{"formula": "GeMgNa₂O₄", "sg": "Pc", "case": "p-type conduction", "xc": "HSE06 + SOC", "remark": "The holes are so heavy that they may hop rather than move in bands, which the calculation assumes", "maximum S²σ/τ at 300 K [×10¹⁰ W/(m K² s)]": 12, "maximum S²σ/τ at 600 K [×10¹⁰ W/(m K² s)]": 14, "maximum S²σ/τ at 900 K [×10¹⁰ W/(m K² s)]": 13}
{"formula": "Ca₅MnO₆", "sg": "C2/m", "xc": "HSE06 hybrid DFT", "electronic contribution to the dielectric constant": 3.51, "RI": 1.87, "Δn": 0.008, "optical reflectivity at photon energies below Eg": 0.092, "electronic polarizability αe [Å³ per formula unit]": 17.3}